Task: estimate the harmonic transition-state theory on RPBE//rev-vdW-DF2 result for CH3NCH2(ads) → CH3NCH(ads) + H(ads) on NiSi(010) (Ni/Si termination, b < a < c).
Answer: log10(k_f/s⁻¹) at 200 °C 4.9, log10(k_f/s⁻¹) at 300 °C 6.4, log10(k_f/s⁻¹) at 400 °C 7.5, log10 of the reverse reaction rate per site in s⁻¹ at unit coverages and 300 °C 6.8 and log10 of the reaction probability per incident gas molecule at 300 °C -0.1